Formula	Theory	Remark	ΔE of reaction with adsorbates at infinite separation [eV]
the reaction MoCp2* → Mo(cyclo[CCHCHCHCH])(Cp)* + H* on Mo(110)	optB88-vdW//rev-vdW-DF2	this method puts whole depositions too far uphill	-0.65